| crystal | symmetry | system | method | remark | substitutional energy [eV] |
|---|---|---|---|---|---|
| hexagonal tungsten disilicide | P6₂22 | copper incorporated on the silicon sublattice, on 1 of 18 sublattice sites | hybrid DFT (HSE06) | doubtful: it includes the strain energy of another functional's geometry | 0.28 |